Calculated properties

| crystal | space group | case | functional | remark | result |
|---|---|---|---|---|---|
| Zn3BeS4 | R3m | holes | r2SCAN + spin-orbit coupling | - | Seebeck coefficient (1e+18 cm⁻³ doping, 300 K) 544 μV K⁻¹; Seebeck coefficient (1e+19 cm⁻³ doping, 300 K) 349 μV K⁻¹; Seebeck coefficient (1e+20 cm⁻³ doping, 300 K) 168 μV K⁻¹; Seebeck coefficient (1e+21 cm⁻³ doping, 300 K) 48 μV K⁻¹ |
| SbAsSe3 | P21/m | CB electrons | r2SCAN + spin-orbit coupling | The undoped crystal's own electrons and holes change the coefficient by 10 μV/K or more up to 10¹⁹ per cm³ at 600 K and up to 10²⁰ at 900 K, and the second set's often at heavier doping and lower temperature too. Those values hang on the gap, and on giving electrons and holes the same relaxation time. r2SCAN usually makes a gap too narrow. HSE06 gives these bands a gap of 0.54 eV | Seebeck coefficient (1e+18 cm⁻³ doping, 300 K) -371 μV K⁻¹; Seebeck coefficient (1e+19 cm⁻³ doping, 300 K) -194 μV K⁻¹; Seebeck coefficient (1e+20 cm⁻³ doping, 300 K) -114 μV K⁻¹; Seebeck coefficient (1e+21 cm⁻³ doping, 300 K) -64 μV K⁻¹ |
| TaO2 | Pbca | holes | r2SCAN + spin-orbit coupling | The undoped crystal's own electrons and holes change the coefficient by 10 μV/K or more up to 10²¹ per cm³ at 300 K, up to 10²¹ at 600 K and up to 10²¹ at 900 K, and the second set's often at heavier doping and lower temperature too. Those values, of which some even have their sign reversed, hang on the overlap, and on giving electrons and holes the same relaxation time. r2SCAN can close a real gap. HSE06 gives these bands a gap of 0.45 eV | Seebeck coefficient (1e+18 cm⁻³ doping, 300 K) -29 μV K⁻¹; Seebeck coefficient (1e+19 cm⁻³ doping, 300 K) -22 μV K⁻¹; Seebeck coefficient (1e+20 cm⁻³ doping, 300 K) 52 μV K⁻¹; Seebeck coefficient (1e+21 cm⁻³ doping, 300 K) 141 μV K⁻¹ |
| LiGaAs2O7 | C2 | holes | HSE06 + spin-orbit coupling | - | Seebeck coefficient (1e+18 cm⁻³ doping, 300 K) 706 μV K⁻¹; Seebeck coefficient (1e+19 cm⁻³ doping, 300 K) 508 μV K⁻¹; Seebeck coefficient (1e+20 cm⁻³ doping, 300 K) 313 μV K⁻¹; Seebeck coefficient (1e+21 cm⁻³ doping, 300 K) 144 μV K⁻¹ |
| AgAuS | P21/m | CB electrons | r2SCAN + spin-orbit coupling | The undoped crystal's own electrons and holes change the coefficient by 10 μV/K or more up to 10¹⁸ per cm³ at 600 K and up to 10¹⁹ at 900 K, and the second set's often at heavier doping and lower temperature too. Those values hang on the gap, and on giving electrons and holes the same relaxation time. r2SCAN usually makes a gap too narrow. HSE06 gives these bands a gap of 0.75 eV | Seebeck coefficient (1e+18 cm⁻³ doping, 300 K) -280 μV K⁻¹; Seebeck coefficient (1e+19 cm⁻³ doping, 300 K) -113 μV K⁻¹; Seebeck coefficient (1e+20 cm⁻³ doping, 300 K) -33 μV K⁻¹ |
| CaMoO4 | C2/m | electrons | r2SCAN + spin-orbit coupling | - | Seebeck coefficient (1e+18 cm⁻³ doping, 300 K) -602 μV K⁻¹; Seebeck coefficient (1e+19 cm⁻³ doping, 300 K) -404 μV K⁻¹; Seebeck coefficient (1e+20 cm⁻³ doping, 300 K) -213 μV K⁻¹; Seebeck coefficient (1e+21 cm⁻³ doping, 300 K) -57 μV K⁻¹ |
| ScV3O9 | C2/c | holes | r2SCAN + spin-orbit coupling | The holes are so heavy that they may hop rather than move in bands, which the calculation assumes | Seebeck coefficient (1e+18 cm⁻³ doping, 300 K) 762 μV K⁻¹; Seebeck coefficient (1e+19 cm⁻³ doping, 300 K) 563 μV K⁻¹; Seebeck coefficient (1e+20 cm⁻³ doping, 300 K) 365 μV K⁻¹; Seebeck coefficient (1e+21 cm⁻³ doping, 300 K) 163 μV K⁻¹ |
| Cu2SiS3 | Cmc21 | CB electrons | r2SCAN + spin-orbit coupling | - | Seebeck coefficient (1e+18 cm⁻³ doping, 300 K) -547 μV K⁻¹; Seebeck coefficient (1e+19 cm⁻³ doping, 300 K) -351 μV K⁻¹; Seebeck coefficient (1e+20 cm⁻³ doping, 300 K) -169 μV K⁻¹; Seebeck coefficient (1e+21 cm⁻³ doping, 300 K) -51 μV K⁻¹ |
| V2O5 | P21/c | electrons | HSE06 + spin-orbit coupling | - | Seebeck coefficient (1e+18 cm⁻³ doping, 300 K) -535 μV K⁻¹; Seebeck coefficient (1e+19 cm⁻³ doping, 300 K) -340 μV K⁻¹; Seebeck coefficient (1e+20 cm⁻³ doping, 300 K) -172 μV K⁻¹; Seebeck coefficient (1e+21 cm⁻³ doping, 300 K) -73 μV K⁻¹ |
| 1T-ZrS2 | - | holes | r2SCAN + spin-orbit coupling | The undoped crystal's own electrons and holes change the coefficient by 10 μV/K or more up to 10¹⁸ per cm³ at 900 K, and the second set's often at heavier doping and lower temperature too. Those values hang on the gap, and on giving electrons and holes the same relaxation time. r2SCAN usually makes a gap too narrow. HSE06 gives these bands a gap of 1.66 eV | Seebeck coefficient (1e+18 cm⁻³ doping, 300 K) 582 μV K⁻¹; Seebeck coefficient (1e+19 cm⁻³ doping, 300 K) 383 μV K⁻¹; Seebeck coefficient (1e+20 cm⁻³ doping, 300 K) 185 μV K⁻¹; Seebeck coefficient (1e+21 cm⁻³ doping, 300 K) 43 μV K⁻¹ |
| Sr8P5F | I-4 | holes | HSE06 + spin-orbit coupling | - | Seebeck coefficient (1e+18 cm⁻³ doping, 300 K) 530 μV K⁻¹; Seebeck coefficient (1e+19 cm⁻³ doping, 300 K) 336 μV K⁻¹; Seebeck coefficient (1e+20 cm⁻³ doping, 300 K) 161 μV K⁻¹; Seebeck coefficient (1e+21 cm⁻³ doping, 300 K) 42 μV K⁻¹ |
| cubic perovskite SrSiO3 | - | holes | r2SCAN + spin-orbit coupling | - | Seebeck coefficient (1e+18 cm⁻³ doping, 300 K) 687 μV K⁻¹; Seebeck coefficient (1e+19 cm⁻³ doping, 300 K) 490 μV K⁻¹; Seebeck coefficient (1e+20 cm⁻³ doping, 300 K) 296 μV K⁻¹; Seebeck coefficient (1e+21 cm⁻³ doping, 300 K) 129 μV K⁻¹ |
| Cu2Al2SeS3 | C2 | CB electrons | HSE06 + spin-orbit coupling | - | Seebeck coefficient (1e+18 cm⁻³ doping, 300 K) -322 μV K⁻¹; Seebeck coefficient (1e+19 cm⁻³ doping, 300 K) -147 μV K⁻¹; Seebeck coefficient (1e+20 cm⁻³ doping, 300 K) -70 μV K⁻¹ |
| LiYSe2 | R-3m | holes | r2SCAN + spin-orbit coupling | - | Seebeck coefficient (1e+18 cm⁻³ doping, 300 K) 516 μV K⁻¹; Seebeck coefficient (1e+19 cm⁻³ doping, 300 K) 320 μV K⁻¹; Seebeck coefficient (1e+20 cm⁻³ doping, 300 K) 144 μV K⁻¹; Seebeck coefficient (1e+21 cm⁻³ doping, 300 K) 43 μV K⁻¹ |
| PbCl2-type ThS2 | - | CB electrons | HSE06 + spin-orbit coupling | - | Seebeck coefficient (1e+18 cm⁻³ doping, 300 K) -440 μV K⁻¹; Seebeck coefficient (1e+19 cm⁻³ doping, 300 K) -246 μV K⁻¹; Seebeck coefficient (1e+20 cm⁻³ doping, 300 K) -85 μV K⁻¹ |
| CaCuSb | P63/mmc | holes | r2SCAN + spin-orbit coupling | The undoped crystal's own electrons and holes change the coefficient by 10 μV/K or more up to 10¹⁹ per cm³ at 300 K, up to 10²⁰ at 600 K and up to 10²⁰ at 900 K, and the second set's often at heavier doping and lower temperature too. Those values, of which some even have their sign reversed, hang on the overlap, and on giving electrons and holes the same relaxation time. r2SCAN can close a real gap. HSE06 gives these bands a gap of 0.11 eV | Seebeck coefficient (1e+18 cm⁻³ doping, 300 K) -41 μV K⁻¹; Seebeck coefficient (1e+19 cm⁻³ doping, 300 K) -23 μV K⁻¹; Seebeck coefficient (1e+20 cm⁻³ doping, 300 K) 41 μV K⁻¹ |